Simulation summary

r²SCAN+D4 predicts that Te2SeSO8 (Cm) (remark: doubtful: the cell and its end members may not have kept one structure) has an alloy formation enthalpy from the Ima2 parent compounds TeSO4 and TeSeO4 of -1.250 meV/atom.